Computed values

## KCN (potassium cyanide) [R3m], 10 GPa
DFT-LDA results
hole mass (harmonic mean over directions): 2.625 m_e

## Pb2ZrO2Se2 [I4/mmm], +2% [110] uniaxial strain
DFT (r2SCAN) results
hole mass (harmonic mean over directions): 0.288 m_e
energy relative to the unstrained cell: 5.174 meV/atom
uniaxial stress, positive in tension: 3.981 GPa

## SrTiP2O8 [P-3m1]
LAK results
hole mass (harmonic mean over directions): 1.951 m_e

## thallium lithium bismuth chloride TlLi2BiCl6 [R-3]
DFT (PBEsol) results
hole mass (harmonic mean over directions): 0.761 m_e

## C7H3F2N [P21/m], at 6 GPa
r²SCAN+D3(BJ) results
remark: doubtful
hole mass (harmonic mean over directions): 1.976 m_e

## Se2S [P21], at 2 GPa
GLLB-SC results
hole mass (harmonic mean over directions): 0.886 m_e

## magnesium thallium cadmium fluoride MgTl2CdF6 [P4/mmm]
GAM results
remark: doubtful
hole mass (harmonic mean over directions): 1.313 m_e

## Pd2TeSeO6 [Cm]
rVV10 results
remark: doubtful
hole mass (harmonic mean over directions): 2.352 m_e

## strontium scandium oxide Sr2Sc2O5 [P4/mmm]
DFT (r2SCAN) results
remark: doubtful
hole mass (harmonic mean over directions): 1.175 m_e

## Ba2Au2Te2Se [C2/m]
DFT (PBEsol) results
hole mass (harmonic mean over directions): 0.135 m_e

## rock-salt ZnO [Fm-3m], -1.5% uniaxial strain along [111]
HSEsol results
remark: doubtful
hole mass (harmonic mean over directions): 0.733 m_e
measured: unstrained ZnO (P63mc): hole mass 0.59 m_e (overall value)

## SrCaAg2O4 [C2/c]
DFT (r2SCAN) results
hole mass (harmonic mean over directions): 0.800 m_e
energy relative to the P-1 order: 2.015 meV/atom

## C2H12Ga2N2 [P21/c], sheared by +0.75% between the [001] and [010] axes
r²SCAN+rVV10 results
remark: doubtful
hole mass (harmonic mean over directions): 3.929 m_e

## Ca5Se2I6 [C2/m]
rev-vdW-DF2 results
remark: doubtful
hole mass (harmonic mean over directions): 1.909 m_e

## strontium titanium tin oxide Sr3TiSnO7 [I4mm]
DFT (r2SCAN) results
hole mass (harmonic mean over directions): 1.457 m_e

## ZnCd4S3Se2 [R3m]
DFT (PBEsol) results
hole mass (harmonic mean over directions): 0.275 m_e